## one N₂ molecule on free-standing monolayer 1H-MoS₂, one-ring hole (three Mo plus three S columns)
rev-vdW-DF2 on r2SCAN+rVV10 geometries results
remark: r2SCAN+rVV10 missed its lab check on the few such cases measured; the empty sheet may be in a higher spin state; one such state, which may not be the lowest
energy relative to the free gas (chemisorbed): -0.79 eV